{"formula": "AuPd₂Ba₂", "sg": "C2/m", "xc": "r2SCAN meta-GGA", "Fermi-level DOS projected onto Ba 5d orbitals (per eV per Ba atom)": 0.29, "Fermi-level DOS projected onto Pd 4d orbitals (per eV per Pd atom)": 0.13, "Fermi-level DOS projected onto Au 5d orbitals (per eV per Au atom)": 0.053}